Calculated properties

tetragonal Al5RhTa (space group P4/mmm); DFT (LDA); mean atomic volume: 15.6 Å3/atom
rhombohedral Co2In3MnS8 (space group R-3m); SevenNet-l3i5 (machine-learned potential); elastic stiffness coefficient c44: 18.13 GPa; Poisson's ratio (Voigt–Reuss–Hill average): 0.354; longitudinal wave speed cL in a polycrystal: 4.578 km/s; polycrystalline transverse sound velocity: 2.174 km/s; Debye temperature derived from elastic moduli: 266.4 K
monoclinic BaSb3 (space group P21/c); vdW-DF-C09; mean atomic volume: 34.5 Å3/atom
rhombohedral CdMgSeTe (space group R3m); DFT-PBEsol; Debye temperature derived from elastic moduli: 184.6 K
monoclinic Se4SnTe (space group C2/m); rev-vdW-DF2 (remark: without LO-TO splitting); highest-frequency Γ mode without LO–TO splitting: 228 cm⁻¹
tetragonal AuSc4Zr (space group P4/mmm); r2SCAN+SOC; heat of formation: -0.27 eV per atom
trigonal Ir2O6Sr (space group P-31m); DFT-PBEsol (remark: doubtful); mean atomic volume: 13.9 Å3/atom
rhombohedral CoGe2NiSi2 (space group R3m), under biaxial strain of +3% in the (0001) plane; DFT (LDA); mean density of states in a window of roughly ±0.2 eV centred on EF: 0.282 states/eV per atom
orthorhombic strontium peroxide (SrO2) (space group Pnma), under biaxial strain of +1.5% in the (010) plane; DFT-PBEsol; cell parameter a: 8.266 Å; lattice parameter b: 4.827 Å; unit-cell parameter c: 5.230 Å; ρ: 3.808 g/cm3; nearest-neighbor distance averaged over all atoms: 1.834 Å; d_min(Sr–first shell): 2.524 Å; vs measured: unstrained SrO2 (tetragonal, I4/mmm): density 4.78 g/cm³ (298 K)
CsNa2Cl3 (space group P-3m1); DFT (LDA); electron band mass: 0.41 m₀
orthorhombic carbon ditelluride (CTe2) (space group Pbcn); rVV10; mean atomic volume: 33.9 Å3/atom
trigonal Ba2PbS3 (space group P-3m1); DFT-PBEsol (remark: without LO-TO splitting); highest-frequency Γ mode without LO–TO splitting: 235 cm⁻¹
Bi3Se3O2 (space group I4/mmm); r2SCAN+D3(BJ); mean atomic volume: 22.6 Å3/atom
monoclinic F5LuMg (space group C2/c); DFT-PBEsol; heat of formation: -3.78 eV per atom
BaVAs2O8 (space group C2/m), at 5 GPa; DFT-HSE06; net magnetization: 0.08 μB per atom
orthorhombic CrPZr (space group Pnma); DFT-PBEsol; net magnetization: 0.00 μB per atom